Simulation summary

At the GFN1-xTB (tight binding) level, Al4SbAs3 (P-43m) (+0.75% biaxial strain in the (001) plane) (remark: without LO-TO splitting) shows a highest optical phonon frequency at Γ of 361 cm^-1. At the vdW-DF2 level, cubic BaSnO3 (Pm-3m) (-1% uniaxial strain along [111]) shows a total energy per atom referenced to zero strain of 0.937 meV atom⁻¹ and an axial stress under uniaxial loading (tensile positive) of -1.958 GPa.